First-principles data

Formula & System & Method & Remark & Log10 of the uptake rate on Mo(110) over that on SiO2 (150 °C) & Log10 of the uptake rate on Mo(110) over that on SiO2 (250 °C) \\
\hline
bare Mo(110) versus amorphous SiO2 with 4.1 OH per nm² & initial uptake of Mo(CO)6 after the inhibitor butylphosphonic acid (100 Pa; a full layer wherever it stays), precursor at 10 Pa & transition-state theory on optB88-vdW//r²SCAN+rVV10 (no better than guessing on published processes) & r2SCAN+rVV10 missed its lab check on sticking probabilities; first steps on ideal surfaces, not a film's selectivity; one patch of a glass that a learned potential made; the slab has a lower form; this approach missed its lab check on selectivity; uptake on Mo(110) may be too low; uptake on SiO2 may be too high & -64.6 & -53.0 \\